Simulation summary

| crystal | symmetry | system | method | work function [eV] |
|---|---|---|---|---|
| (01-15)-oriented Zr3C2 surface | R-3m | - | DFT-r2SCAN | 3.53 |
| (101)-oriented HfZrC surface | C2/m | - | DFT-r2SCAN | 3.62 |
| (211)-oriented Pd3S4 surface | Fd-3m | - | RPBE | 5.09 |
| (100)-oriented Y4As2O surface | I4/mmm | - | r2SCAN+rVV10 | 3.07 |
| (001)-oriented alpha-BaAl2Ge2 surface | - | - | DFT-r2SCAN | 2.91 |
| ZrTaOs | Imma | (013) surface | DFT-r2SCAN | 4.02 |
| (101)-oriented BaMg10Al2 surface | Fmmm | - | DFT-r2SCAN | 3.39 |
| (10-17)-oriented Rh2PtSn4 surface | R-3m | - | DFT-r2SCAN | 4.48 |
| (121)-oriented NbNi4 surface | I4/m | nonmagnetic calculation | DFT-r2SCAN | 4.79 |
| (100)-oriented Rh6CuAl5 surface | Cmmm | - | DFT-r2SCAN | 4.77 |
| (211)-oriented Hf2Sn surface | I4/mcm | - | DFT-r2SCAN | 4.24 |
| TaCo2Al5 | I4/mmm | (116) surface, no spin | DFT-r2SCAN | 4.40 |
| (102)-oriented GdHfRh2 surface | P4/mmm | - | DFT-r2SCAN | 3.73 |
| (211)-oriented Pt8Al surface | I4/mmm | - | DFT-r2SCAN | 5.14 |
| (100)-oriented BaIrAl3 surface | Imma | - | r2SCAN+rVV10 | 3.27 |
| Ti4BN2 | Cmcm | (130) surface | DFT-r2SCAN | 3.78 |
| Y5Au2Si2 | Cmce | (401) surface | DFT-r2SCAN | 3.39 |
| (0001)-oriented RbIn surface | R-3m | - | r2SCAN+rVV10 | 1.78 |
| UWC2 | Pnma | (102) surface | DFT-r2SCAN | 3.11 |
| BaAg2Ge2 | I4/mmm | (101) surface | DFT-r2SCAN | 2.35 |
| (31-1)-oriented NaAu2Sb2 surface | C2/m | - | r2SCAN+rVV10 | 4.45 |
| (010)-oriented Nb3V surface | Cmcm | - | DFT-r2SCAN | 4.45 |
| (100)-oriented SrPd4Si4 surface | I4/m | - | DFT-r2SCAN | 3.27 |
| (105)-oriented TbTa2Os2 surface | I4/mmm | - | DFT-r2SCAN | 3.53 |
| ScHf5N5 | C2/m | (201) surface | DFT (LDA) | 3.00 |
| (10-11)-oriented Na6PdSn2 surface | R-3m | - | DFT-r2SCAN | 2.58 |
| (201)-oriented HfZr2Rh3 surface | Cmcm | - | r2SCAN+rVV10 | 4.05 |
| (111)-oriented PbSn3 surface | P-4m2 | - | DFT-r2SCAN | 4.18 |
| (114)-oriented ZrNi2B2 surface | I4/mmm | nonmagnetic calculation | DFT-r2SCAN | 4.01 |
| W3Fe2Si3 | P63/mcm | (0001) surface | DFT-r2SCAN | 4.27 |
| (101)-oriented Li2AgSn2 surface | I41/amd | - | r2SCAN+rVV10 | 4.43 |
| W2Al | I4/mmm | (103) surface | DFT-r2SCAN | 4.66 |